Fd-3m Ge_(1−x)Sn_x with x = 1.56% (6.8×10²⁰ substitutional Sn atoms per cm³), non-SOC calculation, ordered array of neutral impurities, host at its undoped r2SCAN lattice constants, conduction band edge defined at L
functional: HSE06 on r2SCAN geometries
remark: this method missed its lab check; other states lie between the host-like edges; the band edge that is followed isn't the host's outermost in this method
calculated Eg(doped) − Eg(undoped), taken between host-like band edges: -0.002 eV

InP (F-43m) with Cd replacing 1.56% of the In atoms (3.1×10²⁰ cm⁻³), without spin-orbit coupling, r2SCAN+rVV10 cell size and shape kept as before doping, periodically spaced neutral dopants
functional: TASK on r2SCAN geometries
remark: the same calculation in HSE06 missed its lab check
calculated Eg(doped) − Eg(undoped), taken between host-like band edges: -0.028 eV

InGaZnO4 (R3m) with H on 6.25% of the O sites (3.1×10²¹ cm⁻³), crystal with Ga and Zn in separate layers, periodic array of neutral dopants, site beside 1 Ga and 3 Zn, at the undoped r2SCAN lattice, no spin-orbit coupling
functional: DFT-r2SCAN
remark: the same calculation in HSE06 missed its lab check
calculated Eg(doped) − Eg(undoped), taken between host-like band edges: 0.660 eV

SiGe (F-43m) with Sn on 6.25% of the Ge sites (1.5×10²¹ cm⁻³), ordered alloy, periodic array of neutral dopants, at the undoped r2SCAN lattice, no spin-orbit coupling
functional: TASK on r2SCAN geometries
remark: the same calculation in HSE06 missed its lab check
calculated Eg(doped) − Eg(undoped), taken between host-like band edges: -0.049 eV

In2O3 (cubic, Ia-3) with a substitutional H content of 9.5×10²⁰/cm³ (2.08% of O lattice sites), periodic dopants in the neutral charge state, lattice vectors of the r2SCAN-relaxed undoped host, spin-orbit effects omitted
functional: LAK on r2SCAN geometries
remark: the same calculation in HSE06 missed its lab check
calculated Eg(doped) − Eg(undoped), taken between host-like band edges: 0.223 eV

Zr-substituted InGaZnO4 (R3m, 25% of the In sublattice, 3.1×10²¹ cm⁻³), layered Ga/Zn ordering, periodically repeated neutral impurities, r2SCAN lattice of the pure host crystal, spin-orbit coupling not included
functional: HSE06 on r2SCAN geometries
remark: this method missed its lab check
calculated Eg(doped) − Eg(undoped), taken between host-like band edges: -0.068 eV

As-doped Ge (Fd-3m, 3.12 at.% substitutional As, 1.4×10²¹ cm⁻³), non-SOC calculation, ordered array of neutral impurities, host at its undoped r2SCAN lattice constants, conduction band edge defined at L
functional: DFT-r2SCAN
remark: the same calculation in HSE06 missed its lab check; the band edge that is followed isn't the host's outermost in this method
calculated Eg(doped) − Eg(undoped), taken between host-like band edges: -0.027 eV

niobium-doped SnO2 (space group P42/mnm) with 6.25% of the tin substituted (1.7×10²¹ dopant atoms/cm³), periodic dopants in the neutral charge state, lattice vectors of the r2SCAN-relaxed undoped host, spin-orbit effects omitted
functional: DFT-r2SCAN
remark: the same calculation in HSE06 missed its lab check; dopant states pin the Fermi level, so the carrier count is an estimate
calculated Eg(doped) − Eg(undoped), taken between host-like band edges: 0.241 eV

P-doped 4H-SiC (P6₃mc, 0.781% of Si sites substituted, 3.8×10²⁰ cm⁻³), periodically repeated neutral dopants, k site coordinated by 4 C, r2SCAN lattice constants of the pristine host, site symmetry 3m, no SOC
functional: TASK on r2SCAN geometries
remark: the same calculation in HSE06 missed its lab check; another form is close in energy, and other methods may prefer it
calculated Eg(doped) − Eg(undoped), taken between host-like band edges: -0.026 eV

GaAs (F-43m) with C replacing 3.12% of the As atoms (6.9×10²⁰ cm⁻³), periodic dopants in the neutral charge state, lattice vectors of the r2SCAN-relaxed undoped host, spin-orbit effects omitted
functional: DFT-r2SCAN
remark: the same calculation in HSE06 missed its lab check
calculated Eg(doped) − Eg(undoped), taken between host-like band edges: -0.162 eV

Ge (Fd-3m) with As on 0.781% of the Ge sites (3.4×10²⁰ cm⁻³), periodic array of neutral dopants, at the undoped r2SCAN lattice, no spin-orbit coupling, conduction band edge taken at L
functional: HSE06 on r2SCAN geometries
remark: this method missed its lab check; the band edge that is followed isn't the host's outermost in this method
calculated Eg(doped) − Eg(undoped), taken between host-like band edges: -0.035 eV

3C-SiC (F-43m) with Te on 6.25% of the C sites (3.0×10²¹ cm⁻³), periodic array of neutral dopants, at the undoped r2SCAN lattice, no spin-orbit coupling
functional: LAK on r2SCAN geometries
remark: the same calculation in HSE06 missed its lab check
calculated Eg(doped) − Eg(undoped), taken between host-like band edges: -0.724 eV

W-substituted InGaZnO4 (R3m, 11.1% of the Ga sublattice, 1.4×10²¹ cm⁻³), gallium and zinc occupying different crystal layers, neutral dopant superlattice, r2SCAN cell parameters of the undoped host, site symmetry m (Cs), SOC excluded
functional: HSE06 on r2SCAN geometries
remark: this method missed its lab check; another form is close in energy, and other methods may prefer it
calculated Eg(doped) − Eg(undoped), taken between host-like band edges: -0.064 eV

MoSe2 (2H polytype, P63/mmc) containing 3.2×10²⁰ Nb atoms per cm³ on 2% of its Mo lattice sites, layered bulk, neutral dopants in a periodic supercell, undoped r2SCAN+rVV10 lattice parameters, without SOC
functional: r2SCAN on r2SCAN+rVV10 geometries
remark: the same calculation in HSE06 missed its lab check
calculated Eg(doped) − Eg(undoped), taken between host-like band edges: -0.020 eV

Si3Ge (P-4m2) with 12.5% P occupancy of the Ge sites (dopant density 1.5×10²¹ cm⁻³), ordered alloy, neutral dopants in a periodic supercell, undoped r2SCAN lattice parameters, without SOC
functional: TASK on r2SCAN geometries
remark: the same calculation in HSE06 missed its lab check
calculated Eg(doped) − Eg(undoped), taken between host-like band edges: -0.047 eV

MoSe2 (2H polytype, P63/mmc) containing 3.2×10²⁰ V atoms per cm³ on 2% of its Mo lattice sites, layered bulk, neutral dopants in a periodic supercell, undoped r2SCAN+rVV10 lattice parameters, without SOC
functional: r2SCAN on r2SCAN+rVV10 geometries
remark: the same calculation in HSE06 missed its lab check
calculated Eg(doped) − Eg(undoped), taken between host-like band edges: -0.026 eV

InAs (F-43m) with Zn on 3.7% of the In sites (6.6×10²⁰ cm⁻³), periodic array of neutral dopants, at the undoped r2SCAN+rVV10 lattice, no spin-orbit coupling
functional: HSE06 on r2SCAN geometries
remark: this method missed its lab check
calculated Eg(doped) − Eg(undoped), taken between host-like band edges: -0.016 eV

4H-SiC (P63mc) with N on 2.08% of the Si sites (1.0×10²¹ cm⁻³), periodic array of neutral dopants, site beside 4 C (hexagonal), at the undoped r2SCAN lattice, site symmetry 3m, no spin-orbit coupling
functional: LAK on r2SCAN geometries
remark: not checked against measurements; another form is close in energy, and other methods may prefer it; other states lie between the host-like edges
calculated Eg(doped) − Eg(undoped), taken between host-like band edges: 0.061 eV

GaAs (F-43m) with Te on 3.7% of the As sites (8.1×10²⁰ cm⁻³), periodic array of neutral dopants, at the undoped r2SCAN lattice, no spin-orbit coupling
functional: TASK on r2SCAN geometries
remark: the same calculation in HSE06 missed its lab check
calculated Eg(doped) − Eg(undoped), taken between host-like band edges: 0.026 eV

hexagonal SiC (4H, P6₃mc) with 1.0×10²¹ P atoms/cm³ occupying 2.08% of the Si positions, periodically repeated neutral dopants, k site coordinated by 4 C, r2SCAN lattice constants of the pristine host, site symmetry 3m, no SOC
functional: TASK on r2SCAN geometries
remark: the same calculation in HSE06 missed its lab check; another form is close in energy, and other methods may prefer it
calculated Eg(doped) − Eg(undoped), taken between host-like band edges: -0.029 eV

β-Ga2O3 (C2/m) with Ta on 8.33% of the Ga sites (3.2×10²¹ cm⁻³), periodic array of neutral dopants, site beside 6 O, at the undoped r2SCAN lattice, no spin-orbit coupling
functional: HSE06 on r2SCAN geometries
remark: this method missed its lab check; dopant states pin the Fermi level, so the carrier count is an estimate
calculated Eg(doped) − Eg(undoped), taken between host-like band edges: 0.129 eV

Si (Fd-3m) with Bi on 3.12% of the Si sites (1.5×10²¹ cm⁻³), periodic array of neutral dopants, at the undoped r2SCAN lattice, no spin-orbit coupling
functional: DFT-r2SCAN
remark: the same calculation in HSE06 missed its lab check
calculated Eg(doped) − Eg(undoped), taken between host-like band edges: -0.113 eV

SiGe (F-43m) with In replacing 3.7% of the Ge atoms (8.7×10²⁰ cm⁻³), ordered alloy, neutral dopants in a periodic supercell, undoped r2SCAN lattice parameters, without SOC
functional: HSE06 on r2SCAN geometries
remark: this method missed its lab check
calculated Eg(doped) − Eg(undoped), taken between host-like band edges: -0.201 eV

Ta-substituted InGaZnO4 (R3m, 25% of the Ga sublattice, 3.1×10²¹ cm⁻³), layered Ga/Zn ordering, periodically repeated neutral impurities, r2SCAN lattice of the pure host crystal, spin-orbit coupling not included
functional: LAK on r2SCAN geometries
remark: the same calculation in HSE06 missed its lab check; dopant states pin the Fermi level, so the carrier count is an estimate
calculated Eg(doped) − Eg(undoped), taken between host-like band edges: 0.219 eV

β-Ga2O3 (C2/m) with Ge on 2.5% of the Ga sites (9.5×10²⁰ cm⁻³), periodic array of neutral dopants, site beside 4 O, at the undoped r2SCAN lattice, site symmetry m, no spin-orbit coupling
functional: HSE06 on r2SCAN geometries
remark: this method missed its lab check; another form is close in energy, and other methods may prefer it
calculated Eg(doped) − Eg(undoped), taken between host-like band edges: -0.168 eV

crystalline InP (F-43m) containing 6.25 C_P impurities per hundred P sites (1.2×10²¹ cm⁻³), without spin-orbit coupling, r2SCAN+rVV10 cell size and shape kept as before doping, periodically spaced neutral dopants
functional: LAK on r2SCAN geometries
remark: the same calculation in HSE06 missed its lab check
calculated Eg(doped) − Eg(undoped), taken between host-like band edges: -0.232 eV

Si (Fd-3m) with Al on 1.85% of the Si sites (9.2×10²⁰ cm⁻³), periodic array of neutral dopants, at the undoped r2SCAN lattice, no spin-orbit coupling
functional: DFT-r2SCAN
remark: the same calculation in HSE06 missed its lab check
calculated Eg(doped) − Eg(undoped), taken between host-like band edges: -0.101 eV

InAs (F-43m) with Se replacing 3.12% of the As atoms (5.6×10²⁰ cm⁻³), without spin-orbit coupling, r2SCAN+rVV10 cell size and shape kept as before doping, periodically spaced neutral dopants
functional: HSE06 on r2SCAN geometries
remark: this method missed its lab check
calculated Eg(doped) − Eg(undoped), taken between host-like band edges: -0.036 eV

B-doped Si (Fd-3m, 3.12 at.% substitutional B, 1.5×10²¹ cm⁻³), periodic dopants in the neutral charge state, lattice vectors of the r2SCAN-relaxed undoped host, spin-orbit effects omitted
functional: LAK on r2SCAN geometries
remark: the same calculation in HSE06 missed its lab check
calculated Eg(doped) − Eg(undoped), taken between host-like band edges: -0.015 eV

bulk ZnO (P63mc) in which antimony occupies 2.78% of the zinc positions (impurity density 1.2×10²¹ cm⁻³), neutral impurities periodically arranged on sites of 3m symmetry, undoped crystal's r2SCAN cell dimensions, no spin-orbit interaction
functional: DFT-r2SCAN
remark: the same calculation in HSE06 missed its lab check; another form is close in energy, and other methods may prefer it
calculated Eg(doped) − Eg(undoped), taken between host-like band edges: 0.419 eV

WSe2 (2H polytype, P63/mmc) containing 5.0×10²⁰ Nb atoms per cm³ on 3.12% of its W lattice sites, layered bulk, neutral dopants in a periodic supercell, undoped r2SCAN+rVV10 lattice parameters, without SOC
functional: r2SCAN on r2SCAN+rVV10 geometries
remark: the same calculation in HSE06 missed its lab check
calculated Eg(doped) − Eg(undoped), taken between host-like band edges: -0.029 eV

Fd-3m Ge_(1−x)Ga_x with x = 0.463% (2.0×10²⁰ substitutional Ga atoms per cm³), non-SOC calculation, ordered array of neutral impurities, host at its undoped r2SCAN lattice constants, conduction band edge defined at L
functional: DFT-r2SCAN
remark: the same calculation in HSE06 missed its lab check; the band edge that is followed isn't the host's outermost in this method
calculated Eg(doped) − Eg(undoped), taken between host-like band edges: -0.011 eV